Computed values

Task: estimate the r2SCAN+rVV10 shifted to the HSE06 gap result for Sr3CaSe4 (P4/mmm).
Answer: E_onset (direct absorption, α = 1/μm) 3.63 eV, calculated absorption threshold measured from the band-gap energy 0.61 eV, E_onset (direct absorption, α = 10/μm) 3.82 eV, absorption coefficient at 589 nm from direct transitions 0.00 per μm and ideal solar cell efficiency η (thickness L = 0.5 μm, direct absorption) 0.8 %

Task: estimate the r2SCAN shifted to the HSE06 gap result for Ba₃(BO₃)₂ (Pnnm).
Answer: E_onset (direct absorption, α = 1/μm) 5.13 eV, calculated absorption threshold measured from the band-gap energy 0.40 eV, E_onset (direct absorption, α = 10/μm) 6.16 eV, absorption coefficient at 589 nm from direct transitions 0.00 per μm and ideal solar cell efficiency η (thickness L = 0.5 μm, direct absorption) 0.0 %